We ran r2SCAN+rVV10 on Co_5/ZnO(10-10) (wurtzite, bare surface) (lowest-energy 2D structure, lying flat) and found that its shortest Co-Co distance within the cluster is 2.09 Å, its shortest distance to a surface O atom is 1.88 Å, its net Bader charge on the cluster is 1.05 e, its net Hirshfeld spin moment on the cluster is 10.6 μB and its adhesion energy against the free cluster frozen in this shape (positive if bound) is 7.63 eV.
We ran rev-vdW-DF2 on the band of the umbrella of CH3 bonded to two Rh (mixed with the antisymmetric deformation of CH3 bonded to two Rh; one mode per cell) at the reacting site after the step AlMe3 → AlMe2* + Me* on clean Rh(111) (computational cell 1.0 nm² in area) (remark: such values missed their lab check in r2SCAN+rVV10; the product may have lower forms) and found that its harmonic wavenumber is 1282 cm-1.
When an In atom (neighbours O at 1.99, 2.03, 2.07 and 2.16 Å; nearest metal Zn at 3.16 Å; 2.38 Å from the defect) at an O vacancy (charge +2; the missing O was bonded to 3 In and 1 Ga; nearest metals In at 2.4 Å, In at 2.5 Å, Ga at 2.6 Å, In at 2.8 Å and Zn at 3.4 Å) in amorphous In-Ga-Zn oxide (In:Ga:Zn = 5:1:6) is calculated with LAK on r2SCAN geometries (remark: such values missed their lab check, which had only other elements; a learned potential made the glass), the quadrupole coupling C_Q of ¹¹⁵In is 283 MHz and the field-gradient asymmetry η is 0.89.
When interstitially incorporated Y in amorphous Cu<sub>50</sub>Ta<sub>50</sub> (initially placed in the largest voids and relaxed, averaged over sites) is calculated with RPBE on r2SCAN geometries (remark: not checked against measurements; a learned potential made the glass), the solution energy (against bulk Y) is 0.75 eV.
We ran HSE06 ΔSCF on r2SCAN geometries on a Na<sub>Sn</sub> center in romarchite (tin monoxide) (charge -1, atom: O with 3 Sn at 2.13 to 2.16 Å and 1 Na at 2.30 Å, 2.3 Å from the defect) (remark: such values missed their lab check) and found that its core-level O 1s binding-energy shift (relative to the perfect crystal) is -0.50 eV.
When the aqueous cleavage of the Hf-N bond of HfF3-NH2 (a cluster model of the oxidised surface of a nitride of Hf) by water (3 further explicit waters, in pure water, hydrolysis) is calculated with r2SCAN-D4/SMD//B3LYP-D4 (remark: this method missed its lab check; the metal has fewer neighbors than in many solids, so may react far more easily than its film; the metal may hold too few waters; ωB97M-V's barriers on metals are below measured ones), the Gibbs energy barrier at 25 °C (largest rise from the reactants or any minimum reached first) is 44.0 kJ/mol and the log10 of the Eyring rate per bond in s⁻¹ (25 °C, in pure water) is 5.1.
When an ordered monolayer of the phosphonic acid C7H9O3P (R-PO(OH)2 → RPO3H* + H*, R = benzyl, H* on a surface anion) on bare GaN(10-10) (4.06 molecules per nm², 2 per cell) is calculated with rev-vdW-DF2 (remark: protons moved, so the layer isn't quite the equation's product), the mean number of bonds to the surface is 1.5 per molecule and the mean bond length from the molecule's O to the surface's Ga is 1.86 Å.
When the first transition state in the aqueous oxidation of the Si-Si bond of SiF-Si at a corner of a ten-atom cage cut from silicon and capped with H, as on a (111) face (a cluster model of silicon) by peracetic acid with HF (3 further explicit waters, etchant at 1 mol/L, its parts already together, multistep oxidation; at this point: Si-O forms and 3 H transfers) is calculated with ωB97M-V/SMD//B3LYP-D4, the Si-Si Wiberg bond order (bond to the leaving group) is 0.95, the intrinsic atomic orbital charge on the central Si is 0.66 e, the intrinsic atomic orbital charge on the leaving Si is 0.20 e and the Si-O Wiberg bond order (forming bond) is 0.22.